Computed values

- near-interfacial (V_O + 2 H) defect in the a-Al₂O₃/bixbyite In₂O₃(001) heterostructure, 1.2 Å into the amorphous Al2O3 from interface 1: HISS (remark: one site in one model; the passivant doesn't stay bonded at the defect; includes a wider rearrangement of the stack; its depth differs with its charge; the same calculation in HSE06 missed its lab check) transition level above valence band of bixbyite In2O3 (+4/+2) 3.48 eV